ZnCd2Se2Te (Cm, monoclinic), neutral selenium monovacancy (next to 2 Cd and 2 Zn), periodic cell with 36 atoms by PBEsol → mean outward displacement of first-shell atoms from the defect site -0.038 Å, maximum displacement of a host atom from its unrelaxed position 0.795 Å